Computed values

## Nb2N in R-3m, #166
HISS results
lowest optical-branch frequency at the BZ center (negative for an imaginary mode): 139.8 cm-1

## NaSnP in P6_3mc, #186
rev-vdW-DF2 results
lowest optical-branch frequency at the BZ center (negative for an imaginary mode): 38.76 cm-1
lattice thermal conductivity (κxx + κyy + κzz)/3 at room temperature: 3.043 W m⁻¹ K⁻¹
lattice thermal conductivity perpendicular to the c axis at room temperature: 3.854 W m⁻¹ K⁻¹
κL along the c axis at room temperature: 1.420 W m⁻¹ K⁻¹
average κL at room temperature (isotopically pure): 3.134 W m⁻¹ K⁻¹

## Sc2AgZn in Cmcm, #63
PET-OMat-S (machine-learned potential) results
lowest optical-branch frequency at the BZ center (negative for an imaginary mode): 44.76 cm-1

## NaLiCuPS4 in I-4, #82, (001) biaxial strain, ε = -1.6%
PBEsol results
lowest optical-branch frequency at the BZ center (negative for an imaginary mode): 62.86 cm-1
average high-frequency dielectric constant: 5.723
n_avg (long-wavelength limit, mean over directions): 2.392
extraordinary minus ordinary refractive index: 0.040

## NaCuC2 in P4/mmm, #123, uniaxial [100] strain of -0.5%
r2SCAN+D4 results
lowest optical-branch frequency at the BZ center (negative for an imaginary mode): 100.4 cm-1

## half-Heusler HfPtGe
r2SCAN results
lowest optical-branch frequency at the BZ center (negative for an imaginary mode): 172.2 cm-1
lattice thermal conductivity (κxx + κyy + κzz)/3 at room temperature: 18.64 W m⁻¹ K⁻¹
average κL at room temperature (isotopically pure): 19.22 W m⁻¹ K⁻¹

## δ-GaSe in P6_3mc, #186, uniaxial [11-20] strain of -2%
r2SCAN+D3(BJ) results
lowest optical-branch frequency at the BZ center (negative for an imaginary mode): 12.13 cm-1

## TiRhCuSn in F-43m
PET-OMat-S (machine-learned potential) results
lowest optical-branch frequency at the BZ center (negative for an imaginary mode): 100.6 cm-1

## L12 TiNi3 in Pm-3m
r2SCAN results
lowest optical-branch frequency at the BZ center (negative for an imaginary mode): 204.4 cm-1

## InAl3P3As in P3m1, on the lattice of GaAl3P3As
PBEsol results
lowest optical-branch frequency at the BZ center (negative for an imaginary mode): 47.40 cm-1
average high-frequency dielectric constant: 9.016
n_avg (long-wavelength limit, mean over directions): 3.003
extraordinary minus ordinary refractive index: 0.092

## beta-PbO in Pbcm, #57, (100) biaxial strain, ε = +1%
rVV10 results
lowest optical-branch frequency at the BZ center (negative for an imaginary mode): 17.49 cm-1

## InScCu4 in F-43m
PBEsol results
lowest optical-branch frequency at the BZ center (negative for an imaginary mode): 104.6 cm-1

## LaMo2Ga2C in P4/mmm, #123
HSE12s results
lowest optical-branch frequency at the BZ center (negative for an imaginary mode): 131.3 cm-1

## Ti3VCN in Imm2
MACE-MPA-0 (machine-learned potential) results
lowest optical-branch frequency at the BZ center (negative for an imaginary mode): 107.3 cm-1

## Ca2IrH5 in I4mm, #107, keeping the Sr2IrH5 lattice
PBEsol results
lowest optical-branch frequency at the BZ center (negative for an imaginary mode): 107.4 cm-1

## Sn2STe in Pmn2_1, #31, keeping the Ge2STe lattice
r2SCAN+rVV10 results
lowest optical-branch frequency at the BZ center (negative for an imaginary mode): 32.02 cm-1

## wurtzite BeO, shear strain of +2.25% between the [1-100] and [11-20] directions
PBEsol results
lowest optical-branch frequency at the BZ center (negative for an imaginary mode): 320.2 cm-1
average high-frequency dielectric constant: 3.125
n_avg (long-wavelength limit, mean over directions): 1.768
experimental value: unstrained BeO (P63mc): electronic permittivity = 2.9 (from n squared); unstrained BeO (hexagonal, P63mc): refractive index = 1.719 (293 K)

## HfWO5 in Amm2
r2SCAN results
lowest optical-branch frequency at the BZ center (negative for an imaginary mode): -249.0 cm-1

## Rb2In2PbSn in P4mm, #99, shear strain of +3.6% between the [001] and [110] directions
HSE06 results
lowest optical-branch frequency at the BZ center (negative for an imaginary mode): 27.68 cm-1

## Ca2OS in R-3m, #166
PBEsol results
lowest optical-branch frequency at the BZ center (negative for an imaginary mode): 163.8 cm-1
average high-frequency dielectric constant: 4.831
lattice thermal conductivity (κxx + κyy + κzz)/3 at room temperature: 5.163 W m⁻¹ K⁻¹
lattice thermal conductivity perpendicular to the c axis at room temperature: 4.419 W m⁻¹ K⁻¹
κL along the c axis at room temperature: 6.652 W m⁻¹ K⁻¹
average κL at room temperature (isotopically pure): 5.234 W m⁻¹ K⁻¹

## Na2LiAs9 in C2/m, #12
PET-OMat-S (machine-learned potential) results
lowest optical-branch frequency at the BZ center (negative for an imaginary mode): -64.20 cm-1

## WMoIrCo in Pmmm, #47, (001)-plane biaxial strain: +2.4%, cell clamped out of plane
PBEsol results
lowest optical-branch frequency at the BZ center (negative for an imaginary mode): 111.1 cm-1

## AlTe in Fm-3m, #225, uniaxial [001] strain of -0.75%
HSE06 results
lowest optical-branch frequency at the BZ center (negative for an imaginary mode): 126.7 cm-1

## GeSbTe3 in R3m, #160, uniaxial [1-100] strain of -2.4%
r2SCAN+rVV10 results
lowest optical-branch frequency at the BZ center (negative for an imaginary mode): 40.07 cm-1

## W2Ru5Ag in Amm2, #38
PET-OMAD-S (machine-learned potential) results
lowest optical-branch frequency at the BZ center (negative for an imaginary mode): 84.86 cm-1

## Mg6Pd2Ga in P-3m1, #164
PET-MAD-S 1.6 (machine-learned potential) results
lowest optical-branch frequency at the BZ center (negative for an imaginary mode): 22.24 cm-1

## SnGe5Pb2 in R3m
r2SCAN results
lowest optical-branch frequency at the BZ center (negative for an imaginary mode): 19.65 cm-1

## TiVSi in P4/nmm, +1% uniaxial strain along [100]
r2SCAN results
lowest optical-branch frequency at the BZ center (negative for an imaginary mode): 167.8 cm-1

## SrLaPSe in R3m, #160
PET-MAD-S 1.6 (machine-learned potential) results
lowest optical-branch frequency at the BZ center (negative for an imaginary mode): 92.50 cm-1

## Li2GeS3 in Imm2, #44
r2SCAN results
lowest optical-branch frequency at the BZ center (negative for an imaginary mode): 92.67 cm-1

## MoIr2Al in P4/mmm, #123, keeping the MoNi2Al lattice
LDA results
lowest optical-branch frequency at the BZ center (negative for an imaginary mode): 153.7 cm-1

## RuCu3Al4 in P4/mmm
HISS results
lowest optical-branch frequency at the BZ center (negative for an imaginary mode): 96.30 cm-1